First-principles data

- Al(Me-amd)(CH3)2 adsorbed on Al-terminated Ni2Al3(10-11), Me-amd: N,N'-dimethylacetamidinate: optB88-vdW//rev-vdW-DF2 (remark: the same calculation in rev-vdW-DF2 missed its lab check on binding energies) G_ads (harmonic), 10 Pa, 200 °C -0.73 eV, G_ads (harmonic), 10 Pa, 300 °C -0.37 eV, G_ads (harmonic), 10 Pa, 400 °C -0.02 eV